Simulation summary

Formula, Symmetry, Theory, Calculated VBM–CBM gap [eV]
Zn4Si2O7(OH)2·H2O, Imm2, r2SCAN+D3, 3.87